With r²SCAN+rVV10, we obtain for the band of the free N-H stretch of weakly hydrogen-bonded NH2 bonded to Hf and Si (one mode per cell) at the reacting site after the step N-H* + Hf(NEtMe)4 → N-Hf(NEtMe)3* + HNEtMe on α-cristobalite SiO2(101) with 4.9 NH2 per nm² (1.6 nm² cell) (remark: not checked against measurements; one of several forms of this termination; the product may have lower forms) an IR intensity per cell with the field normal to the surface of 22 km/mol.